DFT results

compound & symmetry & method & change of the gap with temperature near 300 K at a fixed lattice, with r2SCAN's phonons [meV/K] \\
\hline
GaAlAs$_2$O$_8$ & P-1 & r²SCAN & -0.532 \\
monoclinic yttrium borate & - & r²SCAN & -0.701 \\